First-principles data

1. the reaction Co(Me-amd)2(g) + 7 CH3CH(CH3)OH(g) → Co(s) + 7 CH3C(CH3)O(g) + 2 N2(g) + 8 CH4(g), Me-amd: N,N'-dimethylacetamidinate: optB88-vdW//rev-vdW-DF2 (remark: this method missed its lab check, putting depositions too far uphill) electronic reaction energy -2.44 eV, reaction free energy with each gas at 1 bar (200 °C) -9.91 eV, reaction free energy with each gas at 1 bar (300 °C) -11.25 eV, reaction free energy with each gas at 1 bar (400 °C) -12.57 eV
2. reaction 4 Zn(C2H5)2(g) + WOF4(g) → W(s) + 4 Zn(C2H5)F(g) + 7/2 C2H4(g) + CO(g) + 3 H2(g): RPBE//rev-vdW-DF2 (remark: this method missed its lab check, putting depositions too far uphill) electronic reaction energy 4.84 eV, reaction free energy with each gas at 1 bar (200 °C) -0.18 eV, reaction free energy with each gas at 1 bar (300 °C) -1.05 eV, reaction free energy with each gas at 1 bar (400 °C) -1.93 eV
3. the reaction Ni(dmap)2(g) → Ni(s) + Hdmap(g) + CH3N(CH3)CH2C(CH3)O(g), Hdmap: 1-dimethylamino-2-propanol, dmap: 1-dimethylamino-2-propoxide: r²SCAN+rVV10//rev-vdW-DF2 (remark: this method missed its lab check, putting depositions too far uphill) electronic reaction energy 0.37 eV, reaction free energy with each gas at 1 bar (200 °C) -0.90 eV, reaction free energy with each gas at 1 bar (300 °C) -1.14 eV, reaction free energy with each gas at 1 bar (400 °C) -1.38 eV
4. reaction 2 Ni(EtCp)2(g) + 3 [Al(CH3)2Cl]2(g) + 5/2 H2(g) → Ni2Al3(s) + 3 Al(CH3)Cl2(g) + 4 cyclo[C(CHCH3)CHCHCHCH](g) + 9 CH4(g): rev-vdW-DF2 (remark: this method missed its lab check, putting depositions too far uphill) electronic reaction energy -1.88 eV, reaction free energy with each gas at 1 bar (200 °C) -7.31 eV, reaction free energy with each gas at 1 bar (300 °C) -8.42 eV, reaction free energy with each gas at 1 bar (400 °C) -9.51 eV